Computed values

According to r2SCAN meta-GGA, Ba3 O9 Pt2 Zr1 [P63/mmc] has a percent change of axes for 1 percent of volume (a) of 0.36 and a percent change of axes for 1 percent of volume (c) of 0.28.

According to r2SCAN meta-GGA, La3 O6 Y1 [R-3] has a percent change of axes for 1 percent of volume (a) of 0.29 and a percent change of axes for 1 percent of volume (c) of 0.42.